Computed values

Nb5Ir4Zn (P4/mmm), neutral Ir vacancy (site 2 of 2), 40-atom cell; DFT-r2SCAN; average outward displacement of the defect's nearest neighbors -0.014 Å; greatest distance moved by any host atom 0.076 Å
ScPdP (P31m), neutral missing phosphorus atom (next to 6 Pd and 3 Sc), 27 atoms/cell; DFT-r2SCAN; average outward displacement of the defect's nearest neighbors -0.068 Å; greatest distance moved by any host atom 0.113 Å
BaAg2ZnF8 (P-1), neutral Ag vacancy, 36-atom cell; DFT-r2SCAN; average outward displacement of the defect's nearest neighbors 0.656 Å; greatest distance moved by any host atom 1.885 Å
double perovskite Sr2CoReO6, neutral Sr vacancy, 30-atom host supercell; DFT-PBEsol; average outward displacement of the defect's nearest neighbors 0.031 Å; greatest distance moved by any host atom 0.293 Å